When beta-carborundum is calculated with PET-OMAD-S (machine-learned potential), the energy relative to the P63mc (form 1) phase is -1.54 meV per atom.